DFT results

[MACE-MPA-0 (machine-learned potential)] vanadium niobium sulfide (VNbS4), ultrathin sheet, uniaxially strained by +2% along a shortest lattice vector: energy relative to the unstrained cell = 3.588 meV/atom, uniaxial stress, positive in tension = 1.851 N/m
[DFT-LDA] wurtzite ZnO in P6_3mc, hexagonal, uniaxial strain ∥ [0001]: -1.5%: energy relative to the unstrained cell = 1.099 meV/atom, uniaxial stress, positive in tension = -1.938 GPa
[MACE-MPA-0+D3(BJ) (machine-learned potential)] Mo4S3Se5 in P3m1, trigonal, -0.8% (0001) biaxial strain: energy relative to the unstrained cell = 2.073 meV/atom, mean in-plane stress, positive in tension = -2.195 GPa
[GFN1-xTB (tight binding)] HfTi3O8 in Cm, -1.2% biaxial strain in the (001) plane: energy relative to the unstrained cell = 2.655 meV/atom, mean in-plane stress, positive in tension = -3.220 GPa
[DFT (r2SCAN)] NaAuC2N2 in R-3, -0.5% biaxial strain in the (0001) plane: energy relative to the unstrained cell = 0.191 meV/atom, mean in-plane stress, positive in tension = -0.183 GPa
[DFT (PBEsol)] wurtzite GaN in P6_3mc, hexagonal, +0.75% (0001) biaxial strain: energy relative to the unstrained cell = 1.608 meV/atom, mean in-plane stress, positive in tension = 3.134 GPa
[Tersoff (force field)] SiO2 in Ima2, orthorhombic, +1.5% (001) biaxial strain: energy relative to the unstrained cell = 3.337 meV/atom, mean in-plane stress, positive in tension = 1.894 GPa
[SevenNet-0 (machine-learned potential)] SiC in Pmm2, orthorhombic, (100) plane strained biaxially by +4.5%, remaining dimensions unchanged (remark: doubtful: it relaxed to a cell whose proportions differ from the given one's by over 8%): energy relative to the unstrained cell = 42.65 meV/atom, mean in-plane stress, positive in tension = 13.51 GPa
[MEAM (force field)] intermetallic MnFe2 in P-3m1, trigonal, -4.5% (0001) biaxial strain: energy relative to the unstrained cell = 50.07 meV/atom, mean in-plane stress, positive in tension = -16.51 GPa
[MACE-MPA-0 (machine-learned potential)] Pb2ZrTiO6 in I4/m, -1.5% biaxial strain in the (001) plane: energy relative to the unstrained cell = 4.945 meV/atom, mean in-plane stress, positive in tension = -3.959 GPa
[Stillinger-Weber (force field)] Hg4Zn4S3Te5 in P3m1, +3.6% uniaxial strain along [1-100]: energy relative to the unstrained cell = 5.180 meV/atom, uniaxial stress, positive in tension = 1.690 GPa
[PET-OMAD-S+D3(BJ) (machine-learned potential)] rock-salt AgI, (001) plane strained biaxially by +1.6%, remaining dimensions unchanged: energy relative to the unstrained cell = 5.005 meV/atom, mean in-plane stress, positive in tension = 1.853 GPa
[DFT (PBE)] In2SbAs in P-4m2, tetragonal, +3% [001] uniaxial strain, lateral dimensions fixed: energy relative to the unstrained cell = 5.502 meV/atom, uniaxial stress, positive in tension = 1.759 GPa
[MACE-MPA-0 (machine-learned potential)] tin germanide (SnGe3) in P6_3mc, hexagonal, +1% (0001) biaxial strain: energy relative to the unstrained cell = 1.896 meV/atom, mean in-plane stress, positive in tension = 1.129 GPa
[DFT (r2SCAN)] Th2N2BrCl in P2_1/m, monoclinic, +3% (001) biaxial strain: energy relative to the unstrained cell = 13.87 meV/atom, mean in-plane stress, positive in tension = 3.377 GPa
[PET-OMat-S+D3(BJ) (machine-learned potential)] WS2 in P63/mmc, +3.6% biaxial strain in the (0001) plane: energy relative to the unstrained cell = 36.89 meV/atom, mean in-plane stress, positive in tension = 8.943 GPa